Simulation summary

Zr3Y4O12 (#2) by r2SCAN+SOC => spin splitting ΔEVB 0.00 meV, valence-band spin-splitting coefficient α 0.00 eV Å, energy separation of the spin-split conduction bands 0.00 meV, spin-splitting strength α in the conduction band 0.00 eV Å
NiZr2Si (#38) by r²SCAN => rigidity modulus 65.5 GPa, modulus of elasticity in tension 171 GPa, Poisson ratio (ν) 0.30, volumetric mass density 6.40 g/cm3, B 143 GPa, Ranganathan–Ostoja-Starzewski anisotropy index 1.4